Relaxed structures from a DFT study of a Ga vacancy near the interface of pseudomorphic Al0.25Ga0.75N on GaN(0001)

They can include metastable forms and reference structures, such as a clean host or a free molecule. Learned potentials proposed many of the starting structures, and made any amorphous part.

A periodic cell (Al20Ga139N160, charge +3), relaxed in r2SCAN:
319
Lattice="12.7344 0 0 0 11.0283 0 0 0 25.7721" pbc="T T T"
N -0.001 1.836 0.717
N 3.183 1.834 0.674
N 6.366 1.836 0.719
N 9.55 1.832 0.674
N 1.59 4.59 0.718
N 4.776 4.591 0.717
N 7.956 4.59 0.702
N 11.145 4.59 0.719
N 6.366 7.348 0.67
N 9.548 7.349 0.718
N 12.733 7.349 0.676
N 3.182 7.351 0.719
N 1.592 10.105 0.718
N 4.773 10.104 0.721
N 7.958 10.103 0.721
N 11.14 10.104 0.72
Ga 1.596 0.918 1.346
Ga 4.768 0.918 1.347
Ga 7.964 0.918 1.347
Ga 11.138 0.918 1.346
Ga 3.183 3.666 1.346
Ga 9.548 3.667 1.34
Ga 1.585 6.432 1.347
Ga 4.779 6.433 1.345
Ga 7.952 6.428 1.341
Ga 11.147 6.431 1.345
Ga 0 9.181 1.348
Ga 6.366 9.179 1.349
Ga 0 3.671 1.358
Ga 6.369 3.674 1.353
Ga 3.181 9.187 1.359
Ga 9.551 9.185 1.358
N 1.593 0.917 3.298
N 4.773 0.917 3.298
N 7.96 0.917 3.298
N 11.14 0.917 3.298
N 0 3.673 3.305
N 3.184 3.671 3.297
N 6.367 3.674 3.302
N 9.549 3.671 3.294
N 1.589 6.431 3.298
N 4.776 6.431 3.297
N 7.955 6.43 3.294
N 11.143 6.431 3.297
N -0.001 9.185 3.299
N 3.183 9.188 3.306
N 6.366 9.184 3.299
N 9.549 9.187 3.304
Ga 3.181 1.836 3.94
Ga 6.365 1.835 3.936
Ga 9.549 1.836 3.938
Ga 12.733 1.834 3.936
Ga 1.591 4.593 3.936
Ga 4.773 4.593 3.936
Ga 7.958 4.593 3.936
Ga 11.139 4.592 3.934
Ga 3.181 7.349 3.937
Ga 6.365 7.349 3.94
Ga 9.547 7.348 3.935
Ga 12.732 7.35 3.939
Ga 1.589 10.108 3.938
Ga 4.774 10.107 3.938
Ga 7.956 10.107 3.936
Ga 11.141 10.107 3.936
N 0.003 1.834 5.888
N 3.186 1.835 5.89
N 6.369 1.835 5.888
N 9.553 1.835 5.889
N 1.596 4.593 5.888
N 4.778 4.593 5.888
N 7.961 4.592 5.888
N 11.145 4.592 5.887
N 0.003 7.35 5.889
N 3.186 7.35 5.889
N 6.369 7.349 5.891
N 9.552 7.349 5.887
N 1.594 10.107 5.889
N 4.778 10.107 5.889
N 7.96 10.106 5.888
N 11.145 10.106 5.888
Ga 1.596 0.916 6.527
Ga 4.779 0.916 6.527
Ga 7.962 0.915 6.525
Ga 11.148 0.915 6.525
Ga 0.005 3.672 6.523
Ga 3.188 3.673 6.526
Ga 6.371 3.673 6.527
Ga 9.555 3.673 6.525
Ga 1.596 6.43 6.526
Ga 4.778 6.43 6.526
Ga 7.963 6.43 6.526
Ga 11.146 6.431 6.523
Ga 0.004 9.188 6.526
Ga 3.188 9.188 6.528
Ga 6.371 9.188 6.527
Ga 9.554 9.188 6.526
N 1.596 0.918 8.479
N 4.778 0.917 8.48
N 7.96 0.915 8.477
N 11.148 0.915 8.476
N 0.006 3.673 8.476
N 3.187 3.673 8.479
N 6.37 3.674 8.482
N 9.555 3.673 8.478
N 1.595 6.431 8.478
N 4.776 6.432 8.478
N 7.961 6.431 8.479
N 11.146 6.433 8.474
N 0.003 9.189 8.478
N 3.187 9.19 8.482
N 6.369 9.19 8.48
N 9.553 9.189 8.48
Ga 0.002 1.835 9.113
Ga 3.186 1.837 9.115
Ga 6.369 1.833 9.114
Ga 9.553 1.831 9.105
Ga 1.596 4.594 9.113
Ga 4.775 4.595 9.113
Ga 7.962 4.594 9.112
Ga 11.148 4.596 9.105
Ga 0.001 7.351 9.111
Ga 3.183 7.351 9.114
Ga 6.367 7.352 9.109
Ga 9.554 7.351 9.11
Ga 1.591 10.11 9.116
Ga 4.778 10.11 9.117
Ga 7.959 10.108 9.117
Ga 11.146 10.107 9.114
N 0.006 1.834 11.068
N 3.191 1.837 11.071
N 6.372 1.831 11.072
N 9.556 1.825 11.056
N 1.602 4.595 11.068
N 4.776 4.597 11.07
N 7.968 4.594 11.071
N 11.155 4.598 11.058
N 0.003 7.351 11.063
N 3.184 7.352 11.07
N 6.367 7.354 11.063
N 9.556 7.351 11.067
N 1.592 10.112 11.071
N 4.782 10.113 11.075
N 7.96 10.108 11.076
N 11.149 10.106 11.07
Ga 1.598 0.92 11.706
Ga 4.78 0.92 11.71
Ga 7.966 0.918 11.703
Ga 11.15 0.915 11.701
Ga 0.009 3.674 11.689
Ga 3.188 3.673 11.704
Ga 6.368 3.672 11.679
Ga 9.573 3.663 11.672
Ga 1.592 6.432 11.7
Ga 4.776 6.436 11.696
Ga 7.961 6.44 11.685
Ga 11.149 6.432 11.697
Ga 0.005 9.187 11.703
Ga 3.185 9.194 11.692
Ga 6.369 9.189 11.704
Ga 9.556 9.189 11.694
N 9.589 3.619 13.623
N 0.015 3.674 13.639
N 6.369 3.676 13.639
N 3.185 9.2 13.643
N 1.631 0.941 13.669
N 4.756 0.941 13.685
N 7.991 0.937 13.676
N 11.123 0.928 13.665
N 3.193 3.642 13.672
N 1.558 6.449 13.663
N 11.173 6.45 13.665
N 4.799 6.457 13.664
N 7.929 6.457 13.654
N 0.004 9.154 13.666
N 6.368 9.154 13.674
N 9.553 9.188 13.652
Ga 8.006 4.578 14.168
Al 6.36 7.351 14.247
Ga 0.006 1.838 14.276
Al 3.188 1.841 14.269
Ga 6.376 1.843 14.275
Al 9.566 1.83 14.254
Ga 1.597 4.596 14.276
Ga 4.776 4.606 14.255
Ga 11.158 4.589 14.263
Ga 9.555 7.35 14.257
Al 0.001 7.354 14.259
Ga 3.17 7.363 14.261
Ga 1.59 10.116 14.275
Ga 4.776 10.109 14.279
Ga 7.96 10.107 14.276
Ga 11.15 10.107 14.277
N 8.02 4.541 16.094
N 3.197 1.843 16.173
N 9.561 1.819 16.152
N 0.003 1.874 16.239
N 1.58 4.577 16.241
N 4.824 4.602 16.247
N 11.198 4.577 16.221
N 6.354 7.335 16.167
N 3.154 7.413 16.22
N 12.725 7.356 16.159
N 1.613 10.105 16.236
N 7.985 10.086 16.248
N 11.106 10.079 16.243
N 6.385 1.918 16.295
N 9.533 7.366 16.263
N 4.752 10.097 16.251
Al 6.452 3.757 16.666
Ga 7.953 6.353 16.675
Ga 1.598 0.931 16.84
Ga 4.779 0.933 16.825
Ga 7.985 0.922 16.824
Ga 11.144 0.917 16.836
Al 0.012 3.674 16.836
Ga 3.2 3.672 16.834
Ga 9.586 3.653 16.843
Ga 1.574 6.438 16.827
Ga 11.157 6.42 16.814
Ga 4.72 6.471 16.826
Ga 0 9.184 16.836
Al 3.167 9.21 16.826
Ga 6.369 9.172 16.829
Al 9.547 9.18 16.817
N 6.539 4.701 18.462
N 7.124 5.807 18.511
N 9.684 3.549 18.74
N 0.026 3.68 18.731
N 3.145 9.227 18.723
N 9.548 9.167 18.725
N 4.754 0.932 18.799
N 8.008 0.898 18.799
N 11.118 0.92 18.798
N 1.634 0.962 18.801
N 3.237 3.645 18.799
N 1.524 6.442 18.788
N 11.191 6.43 18.786
N 4.614 6.545 18.795
N 6.372 9.092 18.801
N 12.732 9.146 18.804
Al 9.563 1.842 19.42
Ga 0.001 1.856 19.406
Al 3.188 1.851 19.421
Ga 1.588 4.593 19.412
Ga 11.131 4.557 19.418
Al 0.023 7.348 19.41
Al 6.158 7.334 19.447
Ga 3.061 7.42 19.431
Ga 7.969 10.035 19.43
Ga 1.576 10.142 19.415
Ga 4.735 10.057 19.412
Ga 11.173 10.136 19.422
Ga 6.391 1.49 19.539
Ga 4.689 4.734 19.455
Ga 9.864 7.5 19.531
N 3.184 1.836 21.301
N 9.555 1.822 21.303
N 6.354 7.34 21.289
N 12.72 7.346 21.296
N 6.363 1.86 21.374
N 12.732 1.872 21.363
N 1.564 4.574 21.364
N 4.804 4.582 21.364
N 11.183 4.569 21.368
N 3.158 7.399 21.381
N 9.545 7.387 21.373
N 1.614 10.093 21.368
N 4.737 10.082 21.361
N 7.983 10.082 21.372
N 11.101 10.079 21.368
N 7.934 4.558 21.511
Ga 1.588 0.923 21.983
Ga 4.733 0.908 22.008
Ga 7.999 0.916 22.012
Ga 11.142 0.921 21.985
Al 0.003 3.668 21.978
Ga 3.174 3.662 21.989
Al 6.369 3.681 21.966
Ga 9.546 3.666 21.957
Ga 1.572 6.43 21.993
Ga 4.755 6.443 22.005
Ga 7.936 6.398 21.957
Ga 11.166 6.401 22.008
Al 3.165 9.194 21.992
Ga 6.359 9.175 21.991
Al 9.544 9.204 22.008
Ga 12.731 9.177 21.987
N 1.625 0.937 23.932
N 4.737 0.932 23.939
N 7.991 0.932 23.942
N 11.109 0.93 23.933
N 3.181 3.633 23.932
N 9.56 3.625 23.937
N 0.001 3.672 23.867
N 6.351 3.663 23.865
N 1.549 6.449 23.937
N 11.172 6.448 23.94
N 4.802 6.451 23.937
N 7.92 6.459 23.923
N 6.36 9.145 23.931
N 12.731 9.145 23.933
N 3.179 9.191 23.874
N 9.546 9.186 23.878
Ga 6.363 1.837 24.548
Ga 12.733 1.84 24.542
Ga 1.583 4.588 24.545
Ga 4.773 4.588 24.545
Ga 7.955 4.584 24.515
Ga 11.147 4.58 24.544
Ga 3.172 7.357 24.547
Ga 9.544 7.35 24.546
Ga 1.59 10.107 24.545
Ga 11.14 10.103 24.547
Al 3.177 1.836 24.554
Al 9.556 1.833 24.553
Al 6.362 7.349 24.55
Al 12.731 7.35 24.556
Ga 4.765 10.099 24.551
Ga 7.956 10.098 24.552

A periodic cell (Al20Ga139N160, charge +4, net moment 1 μB), relaxed in r2SCAN:
319
Lattice="12.7344 0 0 0 11.0283 0 0 0 25.7721" pbc="T T T"
N 6.368 7.335 0.647
N 3.174 1.826 0.674
N 6.359 1.832 0.707
N 9.543 1.829 0.667
N 12.724 1.829 0.713
N 1.58 4.584 0.718
N 4.772 4.581 0.706
N 7.95 4.582 0.679
N 11.133 4.582 0.712
N 3.175 7.344 0.718
N 9.534 7.336 0.691
N 12.723 7.341 0.669
N 1.584 10.097 0.715
N 4.767 10.095 0.72
N 7.952 10.096 0.717
N 11.13 10.095 0.712
Ga 9.539 3.66 1.347
Ga 4.776 6.426 1.343
Ga 7.945 6.42 1.345
Ga 11.137 6.428 1.347
Ga 6.36 9.167 1.348
Ga 1.588 0.91 1.352
Ga 4.761 0.912 1.351
Ga 7.954 0.911 1.351
Ga 11.131 0.909 1.351
Ga 3.175 3.658 1.35
Ga 6.36 3.666 1.356
Ga 12.727 3.662 1.365
Ga 1.577 6.427 1.354
Ga 3.174 9.181 1.366
Ga 9.542 9.175 1.357
Ga 12.727 9.174 1.351
N 1.588 0.914 3.298
N 4.77 0.914 3.297
N 7.955 0.913 3.295
N 11.134 0.913 3.297
N 3.18 3.669 3.296
N 6.365 3.671 3.298
N 9.543 3.669 3.291
N 12.727 3.67 3.305
N 1.584 6.428 3.299
N 4.774 6.428 3.291
N 7.952 6.424 3.289
N 11.136 6.428 3.292
N 3.178 9.184 3.307
N 6.362 9.178 3.294
N 9.545 9.179 3.3
N 12.728 9.182 3.297
Ga 3.178 1.832 3.942
Ga 6.362 1.832 3.94
Ga 9.544 1.832 3.941
Ga 12.728 1.83 3.941
Ga 1.587 4.59 3.94
Ga 4.77 4.59 3.938
Ga 7.954 4.589 3.942
Ga 11.134 4.59 3.939
Ga 3.179 7.345 3.939
Ga 6.362 7.344 3.943
Ga 9.543 7.343 3.94
Ga 12.727 7.346 3.942
Ga 1.585 10.104 3.941
Ga 4.772 10.103 3.94
Ga 7.952 10.101 3.938
Ga 11.136 10.102 3.939
N 0 1.835 5.89
N 3.185 1.836 5.891
N 6.368 1.837 5.89
N 9.55 1.837 5.89
N 1.593 4.592 5.89
N 4.777 4.594 5.89
N 7.96 4.594 5.891
N 11.141 4.593 5.89
N -0.001 7.349 5.892
N 3.186 7.349 5.89
N 6.369 7.349 5.893
N 9.549 7.349 5.891
N 1.592 10.107 5.891
N 4.778 10.107 5.891
N 7.959 10.106 5.889
N 11.141 10.106 5.889
Ga 1.595 0.917 6.529
Ga 4.778 0.917 6.529
Ga 7.96 0.917 6.527
Ga 11.145 0.917 6.527
Ga 0.003 3.674 6.527
Ga 3.187 3.674 6.529
Ga 6.37 3.675 6.532
Ga 9.552 3.674 6.531
Ga 1.595 6.431 6.528
Ga 4.779 6.431 6.532
Ga 7.961 6.431 6.534
Ga 11.144 6.431 6.53
Ga 0.002 9.189 6.527
Ga 3.187 9.188 6.529
Ga 6.37 9.188 6.532
Ga 9.552 9.187 6.53
N 1.598 0.922 8.482
N 4.78 0.922 8.482
N 7.962 0.921 8.48
N 11.146 0.922 8.479
N 0.006 3.679 8.481
N 3.189 3.678 8.482
N 6.372 3.679 8.489
N 9.553 3.679 8.485
N 1.598 6.435 8.48
N 4.781 6.436 8.487
N 7.962 6.436 8.49
N 11.145 6.437 8.484
N 0.005 9.194 8.479
N 3.189 9.193 8.484
N 6.37 9.191 8.488
N 9.553 9.192 8.487
Ga 0.004 1.839 9.113
Ga 3.188 1.842 9.117
Ga 6.37 1.839 9.116
Ga 9.553 1.838 9.112
Ga 1.598 4.598 9.115
Ga 4.777 4.598 9.117
Ga 7.963 4.599 9.121
Ga 11.147 4.597 9.111
Ga 0.005 7.356 9.109
Ga 3.187 7.355 9.116
Ga 6.37 7.355 9.121
Ga 9.553 7.354 9.12
Ga 1.594 10.114 9.115
Ga 4.778 10.116 9.118
Ga 7.96 10.115 9.116
Ga 11.148 10.114 9.112
N 0.01 1.841 11.07
N 3.195 1.846 11.075
N 6.375 1.843 11.076
N 9.557 1.84 11.069
N 1.607 4.602 11.074
N 4.781 4.603 11.078
N 7.969 4.605 11.091
N 11.153 4.601 11.069
N 0.012 7.36 11.064
N 3.193 7.358 11.076
N 6.375 7.359 11.089
N 9.556 7.357 11.089
N 1.599 10.118 11.073
N 4.784 10.123 11.079
N 7.962 10.123 11.078
N 11.155 10.118 11.07
Ga 1.603 0.927 11.703
Ga 4.784 0.932 11.712
Ga 7.965 0.933 11.709
Ga 11.153 0.927 11.699
Ga 0.015 3.68 11.687
Ga 3.194 3.681 11.709
Ga 6.37 3.679 11.69
Ga 9.569 3.675 11.691
Ga 1.6 6.44 11.698
Ga 4.778 6.436 11.703
Ga 7.965 6.441 11.707
Ga 11.163 6.437 11.687
Ga 0.011 9.197 11.698
Ga 3.191 9.2 11.692
Ga 6.373 9.205 11.7
Ga 9.56 9.209 11.682
N 0.018 3.684 13.64
N 3.196 9.205 13.649
N 9.561 9.218 13.644
N 1.637 0.949 13.67
N 11.127 0.947 13.666
N 4.764 0.957 13.689
N 7.992 0.955 13.684
N 9.575 3.641 13.661
N 3.204 3.654 13.683
N 6.374 3.683 13.653
N 1.575 6.46 13.666
N 4.808 6.454 13.681
N 7.941 6.461 13.731
N 11.197 6.458 13.659
N 0.012 9.166 13.666
N 6.373 9.177 13.675
Ga 7.982 4.555 14.225
Al 6.344 7.383 14.225
Ga 9.607 7.388 14.209
Ga 0.015 1.848 14.27
Al 3.193 1.85 14.268
Al 9.569 1.84 14.263
Ga 6.378 1.859 14.305
Ga 1.606 4.604 14.268
Ga 4.791 4.6 14.291
Ga 11.166 4.599 14.262
Al 0.022 7.366 14.251
Ga 3.185 7.369 14.266
Ga 1.601 10.124 14.27
Ga 4.778 10.132 14.276
Ga 7.966 10.131 14.271
Ga 11.165 10.128 14.269
N 9.562 1.842 16.157
N 0.012 1.882 16.237
N 3.198 1.851 16.171
N 1.584 4.587 16.236
N 7.97 4.581 16.244
N 11.2 4.591 16.221
N 0.016 7.365 16.155
N 3.195 7.408 16.238
N 6.361 7.376 16.175
N 9.586 7.41 16.237
N 1.631 10.105 16.237
N 7.996 10.11 16.247
N 11.122 10.098 16.238
N 6.39 1.938 16.309
N 4.848 4.588 16.289
N 4.758 10.12 16.25
Ga 7.985 6.444 16.384
Ga 1.605 0.933 16.831
Ga 7.985 0.947 16.841
Ga 11.151 0.934 16.825
Ga 4.783 0.957 16.839
Al 0.021 3.681 16.823
Ga 3.195 3.675 16.825
Ga 1.598 6.442 16.813
Ga 4.764 6.447 16.818
Ga 11.186 6.43 16.799
Ga 0.014 9.195 16.823
Al 3.189 9.213 16.823
Ga 6.374 9.223 16.819
Al 9.56 9.218 16.809
Al 6.428 3.742 16.885
Ga 9.6 3.667 16.864
N 9.7 3.55 18.747
N 0.031 3.679 18.722
N 3.189 9.212 18.727
N 9.537 9.191 18.718
N 1.634 0.944 18.797
N 7.996 0.939 18.812
N 11.126 0.916 18.794
N 4.769 0.994 18.809
N 3.195 3.638 18.793
N 1.564 6.443 18.781
N 11.212 6.437 18.774
N 4.759 6.458 18.79
N 0.008 9.141 18.794
N 6.365 9.173 18.79
N 6.495 3.821 18.935
Ga 0.006 1.849 19.391
Al 3.178 1.845 19.412
Al 9.569 1.836 19.383
Ga 1.582 4.591 19.4
Ga 11.145 4.559 19.375
Al 0.047 7.349 19.395
Ga 3.112 7.394 19.405
Ga 1.592 10.123 19.403
Ga 7.962 10.118 19.422
Ga 11.182 10.131 19.398
Ga 4.736 10.172 19.406
Ga 6.404 1.822 19.467
Ga 4.666 4.643 19.46
Al 6.028 7.534 19.51
Ga 9.87 7.516 19.481
N 7.327 4.736 19.618
N 7.464 4.637 20.885
N 3.165 1.827 21.297
N 9.534 1.802 21.284
N 11.184 4.572 21.346
N 12.715 7.337 21.282
N 6.319 7.369 21.293
N 9.533 7.36 21.328
N 6.34 1.817 21.391
N 12.718 1.864 21.356
N 1.542 4.577 21.354
N 4.721 4.577 21.378
N 3.16 7.389 21.356
N 1.607 10.08 21.358
N 4.722 10.076 21.355
N 7.979 10.077 21.366
N 11.094 10.055 21.35
Ga 7.909 6.467 21.89
Ga 1.581 0.905 21.98
Ga 4.72 0.89 22.001
Ga 7.952 0.901 22.007
Ga 11.158 0.869 21.979
Ga 9.809 3.494 22.039
Ga 3.117 3.641 22.002
Al 6.202 3.58 21.962
Al 0.026 3.656 21.974
Ga 1.568 6.427 21.987
Ga 4.717 6.426 22.017
Ga 11.167 6.41 22
Al 3.158 9.185 21.983
Ga 6.346 9.219 22.008
Al 9.531 9.198 21.992
Ga 12.732 9.165 21.981
N 6.356 3.665 23.815
N 7.907 6.412 23.826
N 1.611 0.927 23.926
N 4.724 0.924 23.936
N 7.982 0.919 23.936
N 11.094 0.92 23.919
N 3.165 3.621 23.936
N 9.537 3.619 23.901
N 12.719 3.663 23.857
N 1.543 6.441 23.927
N 4.79 6.442 23.933
N 11.164 6.44 23.923
N 6.355 9.136 23.93
N 12.722 9.136 23.923
N 3.171 9.18 23.864
N 9.534 9.167 23.859
Ga 6.352 1.823 24.544
Ga 12.725 1.827 24.547
Ga 4.759 4.58 24.546
Ga 7.93 4.575 24.517
Al 6.353 7.334 24.533
Ga 9.533 7.334 24.527
Ga 1.583 10.097 24.547
Ga 11.13 10.085 24.549
Al 3.165 1.822 24.562
Al 9.537 1.8 24.564
Ga 1.573 4.584 24.555
Ga 11.155 4.59 24.56
Al 12.727 7.346 24.556
Ga 3.161 7.354 24.556
Ga 4.751 10.092 24.559
Ga 7.951 10.087 24.558

A periodic cell (Al20Ga139N160, net moment 1 μB), relaxed in r2SCAN:
319
Lattice="12.7344 0 0 0 11.0283 0 0 0 25.7721" pbc="T T T"
N 3.182 1.836 0.671
N 6.365 1.836 0.716
N 9.55 1.835 0.669
N 12.733 1.838 0.716
N 1.588 4.592 0.717
N 4.774 4.592 0.716
N 7.956 4.591 0.704
N 11.143 4.592 0.715
N 6.365 7.35 0.669
N -0.001 7.35 0.672
N 3.181 7.352 0.717
N 9.549 7.352 0.715
N 1.592 10.106 0.716
N 4.772 10.105 0.717
N 7.959 10.105 0.717
N 11.14 10.105 0.716
Ga 1.595 0.92 1.341
Ga 4.768 0.92 1.341
Ga 7.963 0.919 1.34
Ga 11.136 0.92 1.34
Ga 3.182 3.667 1.341
Ga 6.367 3.675 1.347
Ga 9.547 3.669 1.335
Ga 1.585 6.434 1.342
Ga 4.779 6.434 1.34
Ga 7.952 6.431 1.336
Ga 11.146 6.433 1.34
Ga 6.365 9.181 1.341
Ga 12.733 9.182 1.341
Ga 12.732 3.674 1.352
Ga 3.181 9.188 1.353
Ga 9.549 9.187 1.352
N 1.592 0.918 3.296
N 4.772 0.918 3.296
N 7.959 0.918 3.295
N 11.139 0.918 3.296
N 3.182 3.672 3.296
N 6.366 3.675 3.3
N 9.549 3.672 3.292
N 12.733 3.674 3.303
N 1.588 6.433 3.297
N 4.776 6.433 3.295
N 7.956 6.432 3.293
N 11.143 6.433 3.295
N 3.182 9.189 3.304
N 6.365 9.186 3.296
N 9.549 9.188 3.303
N 12.733 9.187 3.296
Ga 3.182 1.836 3.937
Ga 6.366 1.836 3.932
Ga 9.549 1.837 3.935
Ga 12.733 1.836 3.933
Ga 1.591 4.594 3.933
Ga 4.774 4.594 3.932
Ga 7.959 4.594 3.931
Ga 11.14 4.594 3.932
Ga 3.182 7.35 3.933
Ga 9.549 7.349 3.932
Ga 6.366 7.35 3.935
Ga 12.733 7.351 3.937
Ga 1.589 10.108 3.934
Ga 4.775 10.108 3.933
Ga 7.957 10.108 3.933
Ga 11.142 10.108 3.933
N -0.001 1.837 5.888
N 3.183 1.837 5.89
N 6.366 1.837 5.887
N 9.55 1.838 5.888
N 1.591 4.594 5.888
N 4.774 4.594 5.887
N 7.958 4.595 5.886
N 11.141 4.594 5.887
N -0.001 7.352 5.89
N 3.183 7.351 5.888
N 6.366 7.351 5.889
N 9.55 7.351 5.887
N 1.59 10.109 5.888
N 4.775 10.109 5.888
N 7.958 10.109 5.887
N 11.142 10.109 5.888
Ga 1.59 0.918 6.525
Ga 4.775 0.918 6.524
Ga 7.957 0.918 6.524
Ga 11.142 0.918 6.524
Ga 3.183 3.676 6.525
Ga 6.366 3.675 6.524
Ga 9.55 3.676 6.524
Ga 12.733 3.675 6.524
Ga 1.591 6.432 6.525
Ga 4.774 6.432 6.524
Ga 7.958 6.432 6.524
Ga 11.141 6.432 6.524
Ga -0.001 9.19 6.525
Ga 3.182 9.19 6.525
Ga 6.366 9.19 6.524
Ga 9.55 9.189 6.524
N 1.591 0.919 8.479
N 4.774 0.919 8.479
N 7.958 0.919 8.478
N 11.142 0.919 8.478
N -0.001 3.676 8.48
N 3.183 3.676 8.479
N 6.366 3.676 8.48
N 9.55 3.676 8.478
N 1.591 6.433 8.478
N 4.774 6.433 8.479
N 7.958 6.433 8.478
N 11.142 6.433 8.478
N -0.001 9.191 8.479
N 3.182 9.191 8.481
N 6.366 9.191 8.478
N 9.55 9.19 8.48
Ga -0.001 1.837 9.116
Ga 3.183 1.838 9.114
Ga 6.366 1.837 9.116
Ga 9.55 1.838 9.113
Ga 1.592 4.596 9.116
Ga 4.773 4.596 9.116
Ga 7.959 4.596 9.115
Ga 11.141 4.596 9.115
Ga 0 7.353 9.113
Ga 3.182 7.351 9.116
Ga 6.366 7.353 9.113
Ga 9.55 7.351 9.115
Ga 1.59 10.11 9.117
Ga 4.775 10.11 9.116
Ga 7.957 10.11 9.114
Ga 11.143 10.11 9.116
N 0 1.836 11.072
N 3.183 1.839 11.066
N 6.366 1.836 11.071
N 9.551 1.839 11.066
N 1.594 4.598 11.071
N 4.772 4.597 11.071
N 7.961 4.597 11.071
N 11.14 4.597 11.07
N 0.001 7.354 11.065
N 3.182 7.351 11.071
N 6.367 7.354 11.066
N 9.551 7.351 11.071
N 1.589 10.112 11.072
N 4.776 10.112 11.071
N 7.956 10.112 11.069
N 11.145 10.112 11.071
Ga 1.593 0.921 11.712
Ga 4.772 0.921 11.71
Ga 7.96 0.92 11.708
Ga 11.141 0.921 11.71
Ga 0 3.677 11.7
Ga 3.183 3.675 11.711
Ga 6.367 3.677 11.698
Ga 9.55 3.675 11.709
Ga 1.59 6.435 11.711
Ga 4.775 6.435 11.707
Ga 7.957 6.435 11.708
Ga 11.145 6.435 11.707
Ga 0 9.19 11.711
Ga 3.183 9.191 11.7
Ga 6.366 9.191 11.708
Ga 9.55 9.193 11.697
N 0 3.677 13.646
N 6.367 3.678 13.646
N 3.182 9.192 13.647
N 9.55 9.195 13.643
N 1.622 0.94 13.672
N 4.743 0.939 13.669
N 7.99 0.937 13.666
N 11.112 0.939 13.669
N 3.183 3.642 13.67
N 9.55 3.642 13.668
N 1.561 6.452 13.67
N 4.804 6.453 13.665
N 7.928 6.454 13.669
N 11.176 6.453 13.665
N 0 9.157 13.67
N 6.366 9.159 13.667
Ga -0.001 1.841 14.29
Al 3.184 1.841 14.277
Ga 6.368 1.838 14.284
Al 9.55 1.838 14.273
Ga 1.591 4.596 14.289
Ga 4.775 4.598 14.284
Ga 7.96 4.596 14.281
Ga 11.143 4.597 14.285
Al 0.001 7.354 14.273
Ga 3.183 7.354 14.287
Al 6.363 7.356 14.264
Ga 9.556 7.357 14.276
Ga 1.591 10.112 14.288
Ga 4.774 10.112 14.287
Ga 7.959 10.111 14.286
Ga 11.142 10.112 14.287
N 3.185 1.842 16.171
N 9.546 1.837 16.162
N 6.372 1.873 16.236
N 12.732 1.876 16.246
N 1.561 4.578 16.245
N 4.808 4.582 16.237
N 7.932 4.583 16.247
N 11.173 4.582 16.236
N 0.001 7.355 16.168
N 3.183 7.39 16.244
N 6.359 7.356 16.155
N 9.558 7.391 16.229
N 1.622 10.095 16.244
N 4.742 10.095 16.243
N 7.989 10.089 16.244
N 11.111 10.094 16.243
Ga 7.965 0.923 16.849
Al 6.376 3.679 16.842
Al 12.731 3.679 16.846
Ga 1.585 6.437 16.847
Ga 4.78 6.437 16.846
Ga 7.954 6.436 16.807
Ga 11.15 6.436 16.842
Ga 0 9.186 16.847
Al 3.182 9.193 16.844
Ga 6.363 9.184 16.844
Al 9.551 9.19 16.84
Ga 1.598 0.927 16.85
Ga 4.773 0.928 16.852
Ga 11.131 0.927 16.851
Ga 3.188 3.674 16.853
Ga 9.543 3.674 16.856
N 6.228 3.592 18.698
N 0.008 3.679 18.739
N 7.924 6.722 18.72
N 3.178 9.189 18.737
N 9.556 9.197 18.735
N 1.624 0.941 18.808
N 4.737 0.931 18.808
N 7.99 0.924 18.807
N 11.114 0.923 18.808
N 9.708 3.54 18.757
N 3.179 3.644 18.809
N 1.557 6.452 18.805
N 4.796 6.455 18.806
N 11.185 6.455 18.803
N 0.004 9.149 18.806
N 6.354 9.164 18.805
Al 3.185 1.843 19.41
Ga 6.38 1.837 19.426
Al 9.542 1.812 19.425
Ga 12.73 1.847 19.41
Ga 1.587 4.595 19.415
Ga 4.787 4.604 19.43
Ga 11.148 4.603 19.424
Al 0.007 7.353 19.412
Ga 3.172 7.36 19.414
Al 6.309 7.379 19.433
Ga 9.597 7.371 19.43
Ga 1.596 10.11 19.411
Ga 4.755 10.113 19.415
Ga 7.961 10.099 19.413
Ga 11.147 10.103 19.415
N 3.181 1.837 21.301
N 9.55 1.821 21.308
N -0.001 7.35 21.301
N 6.355 7.353 21.307
N 6.362 1.859 21.377
N 12.733 1.874 21.37
N 1.557 4.576 21.372
N 4.796 4.577 21.379
N 11.183 4.578 21.374
N 3.18 7.388 21.372
N 9.558 7.392 21.373
N 1.623 10.088 21.37
N 4.737 10.085 21.372
N 7.99 10.084 21.372
N 11.111 10.085 21.372
N 7.927 4.57 21.547
Ga 1.596 0.921 21.974
Ga 4.762 0.916 21.978
Ga 7.963 0.917 21.982
Ga 11.139 0.917 21.978
Al 0.001 3.673 21.977
Ga 3.176 3.665 21.978
Al 6.345 3.658 21.964
Ga 9.563 3.656 21.953
Ga 1.583 6.434 21.978
Ga 4.774 6.432 21.986
Ga 7.952 6.447 21.955
Ga 11.152 6.432 21.984
Ga 0.001 9.179 21.977
Al 3.179 9.187 21.978
Ga 6.363 9.186 21.981
Al 9.551 9.191 21.98
N 1.625 0.936 23.931
N 4.736 0.934 23.934
N 7.992 0.934 23.936
N 11.108 0.933 23.933
N 3.179 3.632 23.934
N 9.557 3.628 23.93
N 0 3.673 23.869
N 6.355 3.667 23.869
N 1.555 6.45 23.934
N 4.806 6.451 23.938
N 7.922 6.458 23.928
N 11.177 6.451 23.936
N -0.001 9.146 23.933
N 6.364 9.149 23.934
N 3.18 9.187 23.87
N 9.55 9.188 23.87
Ga -0.001 1.84 24.536
Al 3.18 1.835 24.545
Ga 6.364 1.836 24.536
Al 9.551 1.833 24.543
Ga 1.585 4.59 24.537
Ga 4.774 4.589 24.537
Ga 7.954 4.587 24.514
Ga 11.146 4.588 24.535
Al -0.001 7.35 24.547
Ga 3.18 7.355 24.539
Al 6.364 7.35 24.544
Ga 9.55 7.354 24.535
Ga 1.593 10.105 24.536
Ga 4.767 10.104 24.538
Ga 7.961 10.103 24.538
Ga 11.139 10.103 24.537
